orthorhombic AlOF (space group Pnma, No. 62)
functional: DFT-r2SCAN
mean Bader charge (Al): 2.60 e
mean Bader charge (O): -1.69 e
mean Bader charge (F): -0.91 e

Bi2O2(BO3) (space group Cmc21)
functional: DFT-r2SCAN
mean Bader charge (Bi): 2.11 e
mean Bader charge (B): 2.41 e
mean Bader charge (O): -1.32 e

monoclinic Nb$_{5}$TaTe$_{12}$ (space group C2/m, No. 12)
functional: r2SCAN+rVV10
mean Bader charge (Ta): 1.32 e
mean Bader charge (Nb): 1.22 e
mean Bader charge (Te): -0.62 e

monoclinic SrSb$_{5}$ (space group C2/m, No. 12)
functional: r2SCAN+rVV10
mean Bader charge (Sr): 1.40 e
mean Bader charge (Sb): -0.28 e

SbICl8 (space group P41)
functional: r2SCAN+rVV10
mean Bader charge (Sb): 2.34 e
mean Bader charge (I): 1.20 e
mean Bader charge (Cl): -0.44 e

hexagonal ScHBr$_{2}$ (space group P6$_{3}$/mmc, No. 194)
functional: r2SCAN+rVV10
mean Bader charge (Sc): 1.84 e
mean Bader charge (H): -0.59 e
mean Bader charge (Br): -0.63 e

YCu6Si2 (space group P4/mmm)
functional: DFT-r2SCAN
mean Bader charge (Y): 1.72 e
mean Bader charge (Cu): -0.15 e
mean Bader charge (Si): -0.42 e

KCl2F8 (space group I422)
functional: DFT-r2SCAN
mean Bader charge (K): 0.93 e
mean Bader charge (Cl): 1.43 e
mean Bader charge (F): -0.47 e